First-principles data

SiGe (F-43m), recoiling Si atom, bonded to 4 Ge, 144-atom cell at 0 K, kicked about 3° off [111], 3° from pointing at a bonded neighbour, on a line that passes 0.1 Å from the Ge atom 2.4 Å ahead, one trajectory after a recoil of 15.7 eV
functional: RPBE on r²SCAN geometries
remark: not checked against measurements
potential energy over the perfect crystal's (at the trajectory's highest frame): 11.86 eV

Si$_3$N$_4$, recoiling N atom, prototype: β-Si$_3$N$_4$, PKA site: on 3-fold axis, CN = 3 (Si), cell: 182 atoms, T = 0 K, PKA direction: [0.03 -0.27 0.24 1], angle to PKA→bonded neighbor vector: 41°, impact parameter b = 0.9 Å for N 2.7 Å ahead, E$_{PKA}$ = 17.2 eV, one trajectory
functional: PBEsol on r²SCAN geometries
remark: not checked against measurements
potential energy over the perfect crystal's (at the trajectory's highest frame): 13.14 eV